Crystal & System & Functional & Remark & Ionisation energy (from the bulk band edge, polarization's positive face) [eV] & Ionisation energy (from the bulk band edge, polarization's negative face) [eV] \\
\hline
a free-standing (011) film of 7 cation layers cut from polar orthorhombic (Pca21) HfO2 & polar axis c, bare & HSE06 on r2SCAN+rVV10 geometries & this method missed its lab check; it may have no barrier to the lower form; only metastable; the k-mesh can miss a band edge & 6.03 & 8.23 \\